Computed values

Task: estimate the DFT-LDA result for Sn_Ga (next to 8 Ga and 4 Hf) in HfZrGa6 [No. 123] (1 out of 24).
Answer: mean density of states in a window of roughly ±0.4 eV centred on E_F 0.421 states/eV per atom

Q: What does r2SCAN-L give for Va_Fe (q = 0) in ZrTi3Fe4 [No. 123] (32-atom host supercell, chemical potentials taken from the elemental phases) (remark: doubtful: it includes the strain energy of another functional's geometry)?
A: The energy of formation is 1.32 eV.

Task: estimate the GGA-PBEsol result for the LaZnAsN(11-20) surface [No. 186] (film thickness 10.0 Å).
Answer: surface energy 0.78 J/m^2

Task: estimate the DFT-LDA result for Zr3NbS8 [No. 166].
Answer: mean density of states in a window of roughly ±0.4 eV centred on E_F 0.356 states/eV per atom

Q: What does MS-PBEl give for a sheet of In3Ga3S2Te4 [Cm] (1 layer) (remark: doubtful: it includes the strain energy of another functional's geometry)?
A: The ΔH_f is -0.37 eV atom⁻¹.

Q: What does PET-OMat-S (machine-learned potential) give for Pb_Sn (site 2 of 2) in SnF3 [No. 225] (1 out of 8)?
A: The substitution energy is -0.41 eV.

Task: estimate the PBEsol+SOC result for the (110) surface of NpSb2 [Cmce] (4.3 Å film).
Answer: surface energy 0.73 J/m^2

Task: estimate the GGA-PBEsol result for the PtNi2CuAl2(110) surface [No. 99] (film thickness 6.2 Å) (remark: doubtful).
Answer: mean density of states in a window of roughly ±0.2 eV centred on E_F 0.639 states/eV per atom

Q: What does LAK give for S_Se (3-fold site) in a sheet of Bi2Sb2Se3Te3 (1 out of 6) (remark: doubtful: it includes the strain energy of another functional's geometry)?
A: The substitution energy is 0.00 eV.

Task: estimate the HSE result for Al substituting for Zn in Y2CuZnAs2O2 [P-4m2] (1 in 4).
Answer: substitution energy -0.95 eV

Task: estimate the GGA-PBEsol result for Mg2Rh [No. 189].
Answer: ΔH_f -0.32 eV atom⁻¹

Task: estimate the PET-OMat-S (machine-learned potential) result for the PtAg2Cu3(11-20) surface [No. 160] (film thickness 6.8 Å).
Answer: surface energy 1.26 J/m^2

Q: What does r²SCAN give for Zn_Co in L12 CoPt3 (1 out of 8) (remark: doubtful)?
A: The net spin magnetisation per cell is 19.74 μB.

Task: estimate the HSE result for the GdNi4As2(100) surface [No. 136] (film thickness 10.8 Å).
Answer: mean density of states in a window of roughly ±0.2 eV centred on E_F 0.186 states/eV per atom, spin polarisation near the Fermi level 44.73 % and largest atomic spin magnetic moment 7.154 μB

Q: What does MS-PBEl give for the (010) surface of La5FeAg2 [Pbam] (12.2 Å film) (remark: doubtful: it includes the strain energy of another functional's geometry)?
A: The surface energy is 0.64 J/m^2.

Q: What does SOGGA give for Zr3NO [No. 148] (remark: doubtful: it includes the strain energy of another functional's geometry)?
A: The ΔH_f is -1.94 eV atom⁻¹.